DFT results

Q: What does r²SCAN give for MoFe2Al intermetallic [I4/mmm] ((001)-plane biaxial strain: -4.5%)?
A: The mean atomic volume is 12.9 A^3/atom.

Q: What does PBEsol give for the indium gallium nitride InGaN2 [P-4m2]?
A: The mean atomic volume is 13.3 A^3/atom.

Task: estimate the PBEsol result for the silver tantalum niobium oxide Ag2TaNbO6 [R3] ((0001)-plane biaxial strain: +1.2%).
Answer: mean atomic volume 12.1 A^3/atom

Task: estimate the PET-OMat-S (machine-learned potential) result for Ti3C2 MXene [P6_3/mmc] (under 8 GPa).
Answer: mean atomic volume 11.8 A^3/atom

Q: What does r²SCAN+rVV10 give for Bi1 Ge1 Sb1 Te4 [R-3m] (under 4 GPa)?
A: The mean atomic volume is 29.1 A^3/atom.

Q: What does PBEsol give for the lead tin selenide Pb3SnSe4 [P4/mmm]?
A: The mean atomic volume is 27.8 A^3/atom.

Q: What does MACE-MPA-0 (machine-learned potential) give for As1 Br1 Zn2 [P3m1]?
A: The mean atomic volume is 28.1 A^3/atom.

Task: estimate the MEAM (force field) result for γ-TiAl ((100)-plane biaxial strain: +2.4%).
Answer: mean atomic volume 17.0 A^3/atom